First-principles data

diamond-cubic Ge [Fd-3m], Al on Ge's site next to interstitial O, at the measured lattice, charge -1
functional: r2SCAN
q_Bader(Ge) for one atom 2.5 Å from the defect center (lower of 2 distinct values at this distance): -0.41 e
Bader charge of one Ge atom 2.5 Å from the defect center (higher value of the 2 types at that distance): 0.59 e
⟨q_Bader⟩ over 2 Ge atoms at 2.9 Å from the defect centre: -0.49 e
⟨q_Bader⟩ over 4 Ge atoms at 3.7 Å from the defect centre: 0.01 e
Bader charge of one Ge atom 3.9 Å from the defect center: -0.03 e
⟨q_Bader⟩ over 2 Ge atoms at 4.1 Å from the defect centre: 0.02 e